Simulation summary

Q: What does PBEsol give for a neutral Hf antisite on the Zr site in HfN5V2Zr2 (No. 166) (40 atoms per supercell, pure elements as reference) (remark: doubtful: the cells may be in different spin or electronic states, so their differences needn't come from the stated change)?
A: The energy of formation is -0.21 eV.

Task: estimate the r2SCAN result for a neutral In monovacancy in Au2InZn2 (No. 127) (calculated in a cell of 30 atoms).
Answer: mean radial displacement of the defect's first coordination shell (positive outward) -0.378 Å and maximum atomic displacement in the host lattice 0.872 Å

Q: What does PBEsol give for AlGa3S4Se4Zn2 (No. 16)?
A: The atomic volume is 21.7 Å3/atom.

Task: estimate the PBEsol result for Hg5S3Se2 (C2).
Answer: B0 56 GPa

Task: estimate the PET-OMat-S (machine-learned potential) result for a neutral Pd-on-La antisite (next to 8 Cu and 4 Pd) in La2PdCu3 (Fmmm) (36-atom cell, from the pure elements).
Answer: energy of formation 1.93 eV

Q: What does vdW-DF-C09 give for a neutral Cs vacancy in Cs2ZrCl4Br2 (C2/m) (36-atom cell, from the pure elements) (remark: doubtful: it includes the strain energy of another functional's geometry)?
A: The energy of formation is 6.09 eV.

Task: estimate the TASK result for an atomically thin sheet of Cl4LiTl (No. 12) (thickness of 2 layers).
Answer: calculated direct band gap 3.273 eV

Task: estimate the PBEsol result for a neutral Mg antisite on the Zn site in MgSSeZn (No. 186) (32 atoms per supercell, pure elements as reference).
Answer: energy of formation -1.06 eV

Task: estimate the PBEsol result for the (110) surface of Ba2LaAu (P4mm) (11.1 Å film).
Answer: E_vac − EF 2.45 eV

Q: What does HISS give for AgAuCu2Sn2 (010) (No. 63) (film thickness 18.9 Å) (remark: doubtful: it includes the strain energy of another functional's geometry)?
A: The E_surf is 0.64 J/m2.

Task: estimate the HISS result for wurtzite SeZn.
Answer: calculated maximum gap around the Fermi energy 2.971 eV and calculated gap between the highest occupied and lowest unoccupied levels 2.971 eV
Experiment gives SeZn (P63mc) a band gap of 2.83 eV (wurtzite).

Task: estimate the MACE-MPA-0 (machine-learned potential) result for a neutral Pd antisite on the Fe site in FePd4Ti (No. 65) (36 atoms per supercell, pure elements as reference).
Answer: energy of formation -0.66 eV

Q: What does r2SCAN give for a neutral vanadium monovacancy in HfPV2 (No. 63) (24 atoms per supercell, pure elements as reference)?
A: The energy of formation is 2.98 eV.

Task: estimate the r2SCAN+SOC result for a Se substitutional on S (site 4 of 5) in Mo2S7Sn2Te (No. 8) (1 in every 28 substituted).
Answer: density of states within about 0.4 eV of the Fermi energy 0.383 states/eV per atom

Q: What does PBEsol give for a neutral Ga monovacancy (site 2 of 4) in Al2As5Ga4P (No. 6) (24 atoms per supercell, pure elements as reference) (remark: doubtful)?
A: The energy of formation is 3.58 eV.

Task: estimate the HSE12 result for Ag2Al5Ni (11-20) (No. 160) (film thickness 5.7 Å).
Answer: calculated band gap 0.00 eV

Q: What does PBEsol+DMFT give for BaFe2Si2 (101) (No. 139) (film thickness 15.2 Å)?
A: The largest persistent d-electron local moment in the paramagnet is 1.671 μB and the largest instantaneous d-shell magnetic moment is 2.184 μB.

Task: estimate the PBEsol result for Ni substituting for Pd in Heusler ScPd2In (Fm-3m) (1 in 16).
Answer: substitution energy 0.86 eV

Q: What does SevenNet-0 (machine-learned potential) give for a neutral Ta monovacancy (15-fold site) in Co3Ta4 (No. 191) (28-site supercell, μ_Co at the Co-rich limit)?
A: The energy of formation is 3.19 eV.

Q: What does GAM give for CN4Zr5 (010) (No. 71) (film thickness 9.1 Å) (remark: doubtful: it includes the strain energy of another functional's geometry)?
A: The E_surf is 1.09 J/m2.

Task: estimate the HSE06 result for Mo2V (010) (No. 11) (film thickness 10.9 Å).
Answer: density of states within about 0.2 eV of the Fermi energy 0.629 states/eV per atom

Task: estimate the r2SCAN+rVV10 result for a Cd substitutional on Mg (next to 12 Mg) in AuMg7 (No. 225) (1 in every 56 substituted) (remark: doubtful: it includes the strain energy of another functional's geometry).
Answer: substitution energy -0.57 eV

Task: estimate the r2SCAN result for Al5As2P3 (100) (No. 5) (film thickness 8.8 Å).
Answer: mean nearest-neighbour (NN) spacing 2.368 Å, separation of the film's two opposite outermost atomic planes 8.205 Å and shortest interatomic distance 2.328 Å

Q: What does PBEsol give for Fe5ScTa4 (110) (No. 123) (film thickness 8.6 Å)?
A: The total magnetic moment per atom is 0.01 μB per atom.

Task: estimate the r2SCAN+rVV10 result for F6NiPb (No. 148).
Answer: maximum local spin moment 1.745 μB

Task: estimate the HISS result for a Ti substitutional on Zr in K2PbTe4Zr (No. 10) (1 in every 4 substituted).
Answer: calculated maximum gap around the Fermi energy 0.814 eV and calculated gap between the highest occupied and lowest unoccupied levels 0.814 eV

Task: estimate the PBEsol+U result for Cu substituting for Mg in wolframite-type MgWO4 (P2/c) (12.5% Cu).
Answer: M_tot per cell 0.999 μB and maximum local spin moment 0.711 μB

Task: estimate the HISS result for Mg2NiRhSb2 (010) (No. 72) (film thickness 18.6 Å).
Answer: density of states within about 0.2 eV of the Fermi energy 0.322 states/eV per atom

Task: estimate the PBEsol result for Y2Hf2N3 (C2/m).
Answer: θD from the mean sound velocity 469.2 K

Task: estimate the r2SCAN result for a vanadium substitutional on Ni in NiO6Ta2 (No. 136) (1 in every 4 substituted).
Answer: M_tot per cell 8.946 μB and maximum local spin moment 2.180 μB

Q: What does LDA give for Cu2ZnSnS4 (P-42c) (remark: doubtful)?
A: The calculated maximum gap around the Fermi energy is 0.225 eV.

Task: estimate the PBEsol result for AsGaIn4Sb4 (100) (No. 44) (film thickness 9.0 Å).
Answer: E_surf 0.46 J/m2